DFT (r2SCAN) run on tetragonal Ta4Nb3V (space group P4/mmm) finished: field gradient Vzz (V) = -0.38 ×10²¹ V/m², field gradient's asymmetry (V) = 0.00, quadrupole coupling size (V) = 0.479 MHz, highest NQR line (V) = 0.103 MHz
DFT (r2SCAN) run on TaTeO5 (space group P1) finished: volume = 12.4 Å³/atom
DFT (r2SCAN) run on orthorhombic Ba3Al4 (space group Immm) finished: energy of formation = -0.22 eV/atom
r²SCAN+rVV10 run on monoclinic Rb2ThUS6 (space group P21/c) finished: field gradient Vzz (Rb) = 0.99 ×10²¹ V/m², field gradient's asymmetry (Rb) = 0.98, quadrupole coupling size (Rb) = 3.19 MHz, highest NQR line (Rb) = 1.83 MHz, field gradient Vzz (Th) = 1.15 ×10²¹ V/m², field gradient's asymmetry (Th) = 0.72